Computed values

Compound & Symmetry & System & Theory & Remark & Result & experimental value \\
\hline
Se2 Ti1 & - & ultrathin sheet, on the lattice of TiS2 & GGA-PBEsol & - & DOS within ~0.2 eV of E$_F$ 0.357 states/eV per atom & - \\
Cs1 Ir1 La1 O4 & I4mm & on the lattice of RbLaIrO4 & GGA-PBE & - & DOS within ~0.2 eV of E$_F$ 0.591 states/eV per atom & - \\
MoPdSi & F-43m & - & GGA-PBEsol & - & DOS within ~0.2 eV of E$_F$ 0.958 states/eV per atom; mean magnitude of the group velocity on the Fermi surface 2.034 10⁵ m/s; spin polarisation near the Fermi level 33.95 %; highest spin magnetic moment among all atomic sites 1.232 μ_B & - \\
Pt2Al3 & P-3m1 & at 8 GPa & DFT-LDA & - & DOS within ~0.2 eV of E$_F$ 0.170 states/eV per atom & - \\
rock-salt ScS & - & +2% biaxial strain in the (001) plane, other dimensions held & GGA-PBEsol & - & DOS within ~0.2 eV of E$_F$ 0.538 states/eV per atom; mean magnitude of the group velocity on the Fermi surface 7.118 10⁵ m/s; strain energy E$_s$ 11.23 meV atom⁻¹; avg. in-plane stress (+ = tension) 5.196 GPa & - \\
Bi2 Pb1 Sn1 & R3m & - & DFT-LDA & - & DOS within ~0.2 eV of E$_F$ 0.535 states/eV per atom; mean magnitude of the group velocity on the Fermi surface 9.942 10⁵ m/s & - \\
famatinite Cu3SbS4 & I-42m & +2% biaxial strain in the (001) plane, other dimensions held & GGA-PBEsol & - & DOS within ~0.2 eV of E$_F$ 0.301 states/eV per atom; strain energy E$_s$ 7.511 meV atom⁻¹; avg. in-plane stress (+ = tension) 3.167 GPa & - \\
ordered Sn$_{0.25}$Si$_{0.25}$Ge$_{0.5}$ & R3m & - & GGA-PBEsol & doubtful & DOS within ~0.2 eV of E$_F$ 0.053 states/eV per atom & - \\
Re2 Si1 & P6$_3$/mmc & - & DFT-LDA & - & DOS within ~0.2 eV of E$_F$ 0.959 states/eV per atom & - \\
CsCl-type RhIn & Pm$\bar{3}$m & - & GGA-PBE & - & DOS within ~0.2 eV of E$_F$ 0.548 states/eV per atom; mean magnitude of the group velocity on the Fermi surface 3.868 10⁵ m/s & - \\
InP & P-6m2 & - & vdW-DF-cx & - & DOS within ~0.2 eV of E$_F$ 0.499 states/eV per atom; mean magnitude of the group velocity on the Fermi surface 8.385 10⁵ m/s; Voigt–Reuss–Hill shear modulus 22.91 GPa; VRH Young's modulus 61.43 GPa; total energy per atom referenced to the wurtzite (B4) structure 329.8 meV atom⁻¹ & InP (F-43m): shear modulus = 33 GPa, Young's modulus = 89 GPa \\
I2 P2 Ru1 W1 & P$\bar{6}$m2 & - & rev-vdW-DF2 & - & DOS within ~0.2 eV of E$_F$ 0.794 states/eV per atom & - \\
rock-salt HfN & Fm-3m & - & GGA-PBE & - & DOS within ~0.2 eV of E$_F$ 0.312 states/eV per atom; mean magnitude of the group velocity on the Fermi surface 10.64 10⁵ m/s; Voigt–Reuss–Hill shear modulus 156.8 GPa; VRH Young's modulus 394.6 GPa; second-order elastic constant C$_{11}$ 594.0 GPa; second-order elastic constant C$_{12}$ 110.6 GPa & shear modulus = 174 GPa (rock salt), Young's modulus = 530 GPa (fcc), C11 = 679 GPa (rock salt), C12 = 119 GPa (rock salt) \\
Hf3BC2 & I4/mmm & at 8 GPa & GGA-PBEsol & - & DOS within ~0.2 eV of E$_F$ 0.260 states/eV per atom & - \\
NbMoN2 & P-3m1 & - & SCAN & - & DOS within ~0.2 eV of E$_F$ 0.392 states/eV per atom; mean magnitude of the group velocity on the Fermi surface 6.160 10⁵ m/s & - \\
CrMoN2 & P63/mmc & +1.2% biaxial strain in the (0001) plane & GGA-PBE & - & DOS within ~0.2 eV of E$_F$ 0.663 states/eV per atom; strain energy E$_s$ 5.924 meV atom⁻¹; avg. in-plane stress (+ = tension) 7.739 GPa & - \\